* GeSi3 (space group #115), B_Ge, an ordered alloy: HSE06 nearest-neighbor B-Si distance (charge state -1) 2.08 angstrom, B off-site displacement, q = -1 0.01 angstrom